Simulation summary

compound, symmetry, system, functional, result
β-strontium cyanamide, No. 166, at 300 K, DFT-r2SCAN, percentage of the inverse lifetime of heat-carrying phonons due to four-phonon collisions 11; percentage of lattice thermal conductivity from wave-like tunnelling 1
orthorhombic Y3Pd2Si3, No. 63, -, HSE06 + SOC, undoped thermopower at room temperature with ∇T along a 6 μV/K
cubic ordered Hf0.5Ti0.5Ni2, No. 216, -, DFT-r2SCAN, elastic anisotropy index Aᵁ 0.03
Ba2CuAuN, P4/mmm, -, r²SCAN+rVV10, principal component of the electric field gradient at the gold site -7.08 ×10²¹ V/m²; EFG asymmetry (Au) 0.00; Au NQCC (absolute value) 93.6 MHz; highest pure quadrupole resonance frequency of gold 46.8 MHz
tetragonal Mn2ZnIn, No. 123, -, r²SCAN + SOC, MCA constant -0.41 MJ/m³; MAE -0.085 meV per magnetic atom
SnS monolayer on a 1T-TaSe2 electrode, -, -, r²SCAN+rVV10, vacuum-level shift ΔE_vac upon sheet adsorption -0.392 eV
monoclinic WP3O9, No. 9, at 300 K, r²SCAN+U, κ_ph 1.1 W/m-K; κ_L (isotopically pure) 1.1 W/m-K; thermal diffusivity of the lattice 0.57 mm²/s; heat-capacity-weighted anharmonic linewidth-to-frequency ratio in percent 4.5
triclinic KAu(IO3)4, No. 1, -, DFT-r2SCAN, 1D u_rms(K) at 0 K 0.064 Å; 1D u_rms(Au) at 0 K 0.033 Å; 1D u_rms(I) at 0 K 0.038 Å; 1D u_rms(O) at 0 K 0.068 Å